Calculations on Mg3BN3 in P63/mmc (-1.5% biaxial strain in the (0001) plane) with r2SCAN meta-GGA yield a calculated smallest direct gap of 2.001 eV. With HSE06 hybrid DFT, we obtain for MgZn2Sc2O6 in R3m (on the lattice of MgZn2In2O6) a calculated smallest direct gap of 4.002 eV. With HSE12s, we obtain for Ca5Au2O8 in I4/mmm a calculated smallest direct gap of 3.260 eV. With LDA (VWN), we obtain for WMoS3Te in P3m1 a calculated smallest direct gap of 0.750 eV. With DFT (PBEsol), we obtain for rubidium hexabromopalladate (Rb2PdBr6) in Fm-3m (on the lattice of Rb2PdCl6) (remark: doubtful: the gap is so narrow that the bands may be crossed or inverted) a calculated smallest direct gap of 0.061 eV. With HSE06 hybrid DFT, we obtain for CsLiS in P-6m2 (on the lattice of CsLiSe) a calculated smallest direct gap of 3.246 eV. Calculations on Rb2TlPO4 in Imm2 with DD-r2SCANH yield a calculated smallest direct gap of 6.815 eV. Calculations on Cs2KNaOI2 in Immm (-1.2% biaxial strain in the (001) plane) with HSE06 hybrid DFT yield a calculated smallest direct gap of 2.817 eV. With RS-DDH, we obtain for Cs2Cd2SSe2 in C2/m a calculated smallest direct gap of 2.875 eV. In the lab, MgSe (zincblende, F-43m) shows a band gap of 4.0 eV. With MVS, we obtain for B4 magnesium selenide a calculated smallest direct gap of 4.071 eV. Calculations on Ga4SnSb2Te in I-42m with HSE06 hybrid DFT yield a calculated smallest direct gap of 0.687 eV. Calculations on α-germanium telluride (+3.6% shear strain between [11-20] and [1-100]) with HSE06 hybrid DFT yield a calculated smallest direct gap of 1.097 eV. Calculations on Ga2S2Te in I41md (+1.5% biaxial strain in the (110) plane, other dimensions held) with HSE06 hybrid DFT yield a calculated smallest direct gap of 3.063 eV. With B3LYP, we obtain for KTlH2Cl4 in I422 a calculated smallest direct gap of 5.693 eV. Calculations on RbAgSe in P4/nmm with LDA (VWN) yield a calculated smallest direct gap of 0.256 eV. With HSE06 hybrid DFT, we obtain for Be4Si3CN8 in C2 (-2.4% uniaxial strain along [001]) a calculated smallest direct gap of 4.959 eV. Calculations on LiO2Cl in Cmcm (at 2 GPa) with GW (G₀W₀@HSE06) yield a calculated smallest direct gap of 7.603 eV. With GW (G₀W₀@PBEsol), we obtain for Ba2SrWO6 in Fm-3m a calculated smallest direct gap of 4.402 eV. With DFT (PBEsol), we obtain for Mg2Cd4S3Se3 in P3m1 (at 1.5 GPa) a calculated smallest direct gap of 1.079 eV. Calculations on boron monoselenide (BSe) in R-3m (+0.8% biaxial strain in the (0001) plane) with mBEEF yield a calculated smallest direct gap of 3.352 eV. With r2SCAN+D3(BJ)-ATM, we obtain for CsNaSeF6 in P312 (+1% biaxial strain in the (0001) plane) a calculated smallest direct gap of 4.888 eV. Calculations on Ga2B2P3Sb in R3m (on the lattice of Al2B2P3Sb) with HISS yield a calculated smallest direct gap of 1.645 eV. Calculations on Pb3Hg2SSe4 in R3m (on the lattice of Cd3Hg2SSe4) with HSE06 hybrid DFT yield a calculated smallest direct gap of 1.046 eV. Calculations on ordered In0.2Al0.8P in Imm2 with evGW@r2SCAN yield a calculated smallest direct gap of 2.256 eV.